Simulation summary

crystal	case	theory	remark	net spin moment of the cell at charge 0 [μ_B]	nearest-neighbour distance of the O atom (O–Si), q = 0 [Å]	IAO charge of the O atom, charge state 0 [e]	max. Hirshfeld spin per atom (Ge, q = 0) [μ_B]
SiO2 on Si0.75Ge0.25(001) strained to Si	Si dangling bond (backed by two Si and one Ge, a model of the Pb1 centre) with added O near the interface, 1.0 Å into the Si0.75Ge0.25 from interface 1	HSE06 hybrid DFT	one site in one model; the passivant also bonds to other atoms; its rebonding leaves an atom further out short of a bond; its depth differs with its charge	1	1.634	-0.89	0.52